Calculated properties

Formula & Symmetry & Theory & Result \\
\hline
CrSbI6 & C2, no. 5 & r2SCAN+U+rVV10 & mean Bader charge (Cr) 1.26 e; mean Bader charge (Sb) 1.05 e; mean Bader charge (I) -0.38 e \\
Sm2KSb3Se8 & Pnma, no. 62 & r2SCAN+rVV10 & mean Bader charge (K) 0.81 e; mean Bader charge (Sm) 1.86 e; mean Bader charge (Sb) 1.02 e; mean Bader charge (Se) -0.95 e \\
RuCu2O5 & C2/m, no. 12 & r2SCAN+U & mean Bader charge (Cu) 1.25 e; mean Bader charge (Ru) 2.13 e; mean Bader charge (O) -0.93 e \\
Sn4ZnNi15 & P4/mmm, no. 123 & r2SCAN & mean Bader charge (Ni) -0.17 e; mean Bader charge (Zn) 0.31 e; mean Bader charge (Sn) 0.58 e \\
RhBaNaH6 & F-43m, no. 216 & r2SCAN & mean Bader charge (Na) 0.87 e; mean Bader charge (Ba) 1.48 e; mean Bader charge (Rh) 0.08 e; mean Bader charge (H) -0.41 e \\
C3H12GaP & P21/m & r2SCAN+rVV10 & mean Bader charge (Ga) 1.02 e; mean Bader charge (C) -0.71 e; mean Bader charge (P) 1.79 e; mean Bader charge (H) -0.06 e \\
Rh2LaCaN2 & P-4m2, no. 115 & r2SCAN & mean Bader charge (Ca) 1.46 e; mean Bader charge (La) 1.72 e; mean Bader charge (Rh) -0.22 e; mean Bader charge (N) -1.37 e \\
Zn5AuNi6 & P2/m, no. 10 & r2SCAN & mean Bader charge (Ni) -0.12 e; mean Bader charge (Au) -0.65 e; mean Bader charge (Zn) 0.28 e \\
CrNb2Si2 & P4/mbm, no. 127 & r2SCAN & mean Bader charge (Nb) 0.86 e; mean Bader charge (Cr) 0.50 e; mean Bader charge (Si) -1.11 e \\
BeSrKCl5 & C2/c, no. 15 & r2SCAN+rVV10 & mean Bader charge (K) 0.88 e; mean Bader charge (Sr) 1.63 e; mean Bader charge (Be) 1.73 e; mean Bader charge (Cl) -0.85 e \\
Sc2MnGe2 & P4/mbm & r2SCAN & mean Bader charge (Sc) 1.50 e; mean Bader charge (Mn) 0.04 e; mean Bader charge (Ge) -1.52 e \\
Pt2Pd3Ca & P6/mmm, no. 191 & r2SCAN & mean Bader charge (Ca) 1.49 e; mean Bader charge (Pd) -0.15 e; mean Bader charge (Pt) -0.52 e \\
Ir6Co5V & Immm, no. 71 & r2SCAN & mean Bader charge (V) 1.35 e; mean Bader charge (Co) 0.43 e; mean Bader charge (Ir) -0.58 e \\
Ca3Ge2N2 & P21/m & r2SCAN & mean Bader charge (Ca) 1.43 e; mean Bader charge (Ge) -0.33 e; mean Bader charge (N) -1.83 e \\
AlP2O6F & C2/c, no. 15 & r2SCAN & mean Bader charge (Al) 2.65 e; mean Bader charge (P) 3.92 e; mean Bader charge (O) -1.60 e; mean Bader charge (F) -0.90 e \\
C14H14N4O3 & P-1, no. 2 & r2SCAN+rVV10 & mean Bader charge (C) 0.14 e; mean Bader charge (H) 0.09 e; mean Bader charge (O) -0.72 e; mean Bader charge (N) -0.27 e \\
ThRa2O4 & Pbam, no. 55 & r2SCAN & mean Bader charge (Ra) 1.56 e; mean Bader charge (Th) 2.66 e; mean Bader charge (O) -1.45 e \\
AgCSO3F3 & R-3, no. 148 & r2SCAN+rVV10 & mean Bader charge (Ag) 0.76 e; mean Bader charge (C) 1.91 e; mean Bader charge (S) 3.41 e; mean Bader charge (O) -1.37 e; mean Bader charge (F) -0.66 e \\
Hf3Zr2Pt2 & C2/m & r2SCAN & mean Bader charge (Hf) 0.94 e; mean Bader charge (Zr) 1.09 e; mean Bader charge (Pt) -2.50 e \\
Hf2BaF11 & Ibam, no. 72 & r2SCAN & mean Bader charge (Ba) 1.79 e; mean Bader charge (Hf) 2.94 e; mean Bader charge (F) -0.70 e \\
FeCoNiO4 & Imma, no. 74 & r2SCAN+U & mean Bader charge (Ni) 1.34 e; mean Bader charge (Co) 1.54 e; mean Bader charge (Fe) 1.80 e; mean Bader charge (O) -1.17 e \\
AgY4SeS2 & P2/m, no. 10 & r2SCAN & mean Bader charge (Ag) -1.79 e; mean Bader charge (Y) 1.71 e; mean Bader charge (Se) -1.61 e; mean Bader charge (S) -1.71 e \\
PtRh12Fe3 & P4/mmm, no. 123 & r2SCAN & mean Bader charge (Fe) 0.78 e; mean Bader charge (Rh) -0.17 e; mean Bader charge (Pt) -0.30 e \\
InPt7Ge2 & I4/mmm, no. 139 & r2SCAN & mean Bader charge (Pt) -0.41 e; mean Bader charge (In) 1.16 e; mean Bader charge (Ge) 0.86 e \\
Tc4ThGe2 & Cmmm, no. 65 & r2SCAN & mean Bader charge (Th) 1.81 e; mean Bader charge (Tc) -0.09 e; mean Bader charge (Ge) -0.73 e \\
Cu5Pd6W & Cmmm, no. 65 & r2SCAN & mean Bader charge (W) 1.15 e; mean Bader charge (Pd) -0.35 e; mean Bader charge (Cu) 0.19 e \\
Ba5La3Te8 & R-3m & r2SCAN+rVV10 & mean Bader charge (Ba) 1.32 e; mean Bader charge (La) 1.63 e; mean Bader charge (Te) -1.43 e \\
AlRh5Fe2 & Pbam, no. 55 & r2SCAN & mean Bader charge (Fe) 0.75 e; mean Bader charge (Rh) -0.71 e; mean Bader charge (Al) 2.07 e \\
ZnBi2Ba3O9 & P-3m1, no. 164 & r2SCAN & mean Bader charge (Ba) 1.60 e; mean Bader charge (Bi) 2.54 e; mean Bader charge (Zn) 1.44 e; mean Bader charge (O) -1.26 e \\
AgCu4P3O12 & C2/c, no. 15 & r2SCAN+U & mean Bader charge (Ag) 0.75 e; mean Bader charge (Cu) 1.32 e; mean Bader charge (P) 3.87 e; mean Bader charge (O) -1.47 e \\
In3PdCa2 & Pmm2, no. 25 & r2SCAN & mean Bader charge (Ca) 1.37 e; mean Bader charge (Pd) -1.10 e; mean Bader charge (In) -0.55 e \\
AlGa2Pd4Y & R-3m, no. 166 & r2SCAN & mean Bader charge (Y) 1.79 e; mean Bader charge (Pd) -1.11 e; mean Bader charge (Ga) 0.35 e; mean Bader charge (Al) 1.92 e \\